Calculated properties

When CH adsorbed on the Ru(10-15) surface is calculated with optB88-vdW//rev-vdW-DF2 (remark: the same calculation in rev-vdW-DF2 missed its lab check), the formation energy (reference species: CH4(g), H2(g)) is 0.51 eV. When CCHCHCC adsorbed on the Mo(111) surface is calculated with RPBE//rev-vdW-DF2 (remark: the same calculation in rev-vdW-DF2 missed its lab check), the formation energy (reference species: CH4(g), H2(g)) is 5.99 eV. We ran rev-vdW-DF2 on OH adsorbed on Rh(111) already carrying 6.0 Cl adatoms per square nanometre (1.01 nm² surface supercell) (remark: this method missed its lab check on clean surfaces) and found that its formation energy (reference species: H2O(g), H2(g)) is 0.33 eV and its change in adsorption energy relative to the clean surface (positive = weaker binding) is 0.35 eV. We ran rev-vdW-DF2 on Ir(EtCp)(CO) adsorbed on Ir(111) (remark: this method missed its lab check) and found that its E_f (vs. Ir(s), CH4(g), H2O(g), H2(g)) is 6.64 eV.